Sr$_3$Au$_2$Zn$_3$ (Cmcm, no. 63) / r2SCAN / average net Bader charge per Sr atom 1.37 e / average net Bader charge per Au atom -1.38 e / average net Bader charge per Zn atom -0.45 e
Ru2RhPt (P4mm) / r2SCAN / average net Bader charge per Ru atom 0.15 e / average net Bader charge per Rh atom -0.01 e / average net Bader charge per Pt atom -0.29 e
Ba$_2$AgAu (Pmc2$_1$, no. 26) / r2SCAN / heat of formation -0.5 eV per atom
Cu$_6$AlSi (Pmm2, no. 25) / r2SCAN / theoretical electronic band gap 0.0 eV
Ca2CoNbO6 (P21/m) / r²SCAN+U / cell volume per atom 12 Å3/atom
Zr$_2$PtAl$_3$ (R$\bar{3}$m, no. 166) / r2SCAN / Zr 4d orbital occupancy per atom 3.1 / normalized first moment of the occupied Zr 4d projected density of states about E$_F$ -1.77 eV / Pt 5d orbital occupancy per atom 8.9 / normalized first moment of the occupied Pt 5d projected density of states about E$_F$ -4.15 eV / Al 3p orbital occupancy per atom 2.3 / normalized first moment of the occupied Al 3p projected density of states about E$_F$ -3.47 eV
monoclinic Na₃CeI₄Br₂ (No. 5) / HSE06 / theoretical minimum vertical gap between the valence and conduction bands 4.32 eV
Y4Ru3Pd (P4/mmm) / r2SCAN / spectral extent of optical hyperbolicity 0.00 eV / mean imaginary dielectric constant ε₂ due to interband transitions at wavelengths of 800 to 2500 nm 26
Ag$_3$PuI$_2$F$_6$ (C2/m, no. 12) / r2SCAN / d$_{NN}$(Pu–F) 2.08 Å / d$_{NN}$(Ag–F) 2.60 Å / d$_{NN}$(Ag–I) 2.71 Å
NaZn$_2$GaCl$_6$ (C2/c, no. 15) / r²SCAN+rVV10 / Zn 3d orbital occupancy per atom 10 / centre of gravity of the occupied Zn 3d states with respect to the top of the valence band -6.37 eV / Ga 4s orbital occupancy per atom 1.9 / centre of gravity of the occupied Ga 4s states with respect to the top of the valence band -2.36 eV / Ga 4p orbital occupancy per atom 0.8 / Cl 3p orbital occupancy per atom 5.6
Sr$_3$Pd$_2$Sn$_3$ (C2/m, no. 12) / r2SCAN / V$_{zz}$ at the Pd nucleus 13.8 ×10²¹ V/m² / electric field gradient asymmetry η at the palladium nucleus 0.56 / magnitude of e²qQ/h at the Pd site 221 MHz / highest nuclear quadrupole resonance frequency of palladium 62.9 MHz
KAsSe$_2$ (Cc, no. 9) / r²SCAN+rVV10 / shear modulus of elasticity 9.3 GPa / Young's modulus 23.0 GPa / Poisson ratio 0.24 / crystal density 3.73 g/cm3 / modulus of hydrostatic compression 14.0 GPa / A$_U$ 0.97